{"compound": "YSeCl", "space_group": "Pmmn", "method": "LDA", "frequency of the highest optical mode at Γ in the computed cell [1/cm]": 267.5}
{"compound": "Ba2CdAs2", "space_group": "Cmc21", "method": "PBEsol", "frequency of the highest optical mode at Γ in the computed cell [1/cm]": 165.0}